DFT results

According to HSE06@PBE, the (10-10) surface of ZrSiC2 (P63mc) (8.6 Å film) has a calculated minimum vertical band gap of 1.002 eV.
In experiments on AgTlSe2 (phase not stated), the band gap is 0.7 eV. At the DFT-PBEsol level, AgTlSe2 (R3m) shows a calculated energy band gap of 0.0 eV.
At the DFT-PBEsol level, a (110)-cut slab of AuInSn2 (about 7 Å thick (on the ordered crystal's own axes)) (remark: doubtful) shows a D(E) averaged from about 0.2 eV below to about 0.2 eV above EF of 0.514 states/eV per atom.
According to DFT-r2SCAN, Hf2Zr3VN6 (C2) has a D(E) averaged from about 0.4 eV below to about 0.4 eV above EF of 0.370 states/eV per atom.
According to r2SCAN+rVV10, an ultrathin sheet of MgPbO2 (P4mm) (4 layers) (remark: doubtful) has an IP of 4.4 eV.
At the PBE+D3(BJ) level, a Sb-on-W substitution (SbW) (site 1 of 2) in W2Mo2S5Se3 (P3m1) (1 in 6) (remark: doubtful) shows a M_tot per cell of 0.112 μB and a maximum atom-resolved spin moment of 0.035 μB.
According to PET-MAD-S 1.6+D3(BJ) (machine-learned potential), In2AlAs2Sb (P3m1) has a Voigt–Reuss–Hill shear modulus of 26.16 GPa, an E_Hill of 68.09 GPa, a c11 of 93.80 GPa, a c12 of 39.01 GPa, a c13 of 34.75 GPa and a c33 of 110.1 GPa.
At the DFT-r2SCAN level, the (100) surface of GeSc2SeTe3 (Imm2) (14.5 Å film) shows an EA of 4.2 eV.
At the DFT-PBE level, the (11-20) surface of TiSiC2 (P3m1) (4.9 Å film) shows an IP of 4.2 eV.
At the DFT-PBE level, Au (Fm-3m) shows a D(E) averaged from about 0.4 eV below to about 0.4 eV above EF of 0.317 states/eV per atom.
According to DFT (LDA), a (10-10)-cut slab of GaAl5N6 (about 9 Å thick ({11-20} on the underlying hexagonal axes), with In for the outermost Al) has an EA of 4.3 eV.
According to DFT-PBEsol, LiNbO3-type ZnSnO3 (R3c) (remark: doubtful) has a static k value of 16.
At the SevenNet-l3i5+D3(BJ) (machine-learned potential) level, silver fluorosulfate (AgSO3F) (C2/m) shows a softest optical mode frequency at q = 0 (negative if unstable) of 17.02 cm-1.
At the PBE+U level, a Cu-on-Mg substitution (CuMg) in CdMg2O3 (I-4m2) (25% Cu) shows a M_tot per cell of 1 μB and a maximum atom-resolved spin moment of 0.764 μB.
At the DFT-r2SCAN level, Hf2Zr2CN3 (R-3m) shows an a of 3.241 angstrom and a c of 31.73 angstrom.
According to PBE+D3(BJ), an ultrathin sheet of LiTa2S4 (P-3m1) (1 layer) has a ΔEf of -1.3 eV atom⁻¹.
At the DFT-PBEsol level, the (101) surface of SrNi2Ge2 (I4/mmm) (7.7 Å film) shows a surface energy of 1.1 J m-2.
At the DFT-PBE level, ordered PdSi0.25Ge0.75 (R3) shows a cell volume per atom of 16 Å³/atom.
According to DFT-PBE, ordered W0.5Mo0.5Si2 (Cmmm) (remark: doubtful) has a D(E) averaged from about 0.2 eV below to about 0.2 eV above EF of 0.087 states/eV per atom.
According to DFT-PBE, nickel disilicide (NiSi2) (Fm-3m) (remark: doubtful) has a D(E) averaged from about 0.4 eV below to about 0.4 eV above EF of 0.269 states/eV per atom.
According to DFT-PBE, the (110) surface of VTaC2 (P4/mmm) (8.7 Å film) has an avg. NN distance rNN of 2.075 angstrom, a film thickness measured between the outermost atomic centers of 6.626 angstrom and a minimum atomic pair distance r_min of 1.940 angstrom.
According to DFT-PBEsol, an Au-on-Pt substitution (AuPt) (5-fold site) in MoPt2Si3 (Pmc21) (1 in 8) has a D(E) averaged from about 0.4 eV below to about 0.4 eV above EF of 0.244 states/eV per atom.
According to DFT-PBEsol, the (10-10) surface of ScAgGe (P-62m) (15.7 Å film) has a D(E) averaged from about 0.2 eV below to about 0.2 eV above EF of 0.418 states/eV per atom.
According to PBE+D3(BJ), TaMo2ReS4Te4 (Pm) has a ΔEf of -0.6 eV atom⁻¹.